Formula, Symmetry, Functional, States at the Fermi level per eV per atom of its element (Ti 3d), States at the Fermi level per eV per atom of its element (Pd 4d)
Pd6Ti5Mg, Immm, r²SCAN, 1.25, 0.28